Simulation summary

DSH gives Bi2STeCl2 (P3m1, no. 156) (under uniaxial strain of +1% in the [0001] direction) a calculated minimum direct energy gap of 1.946 eV.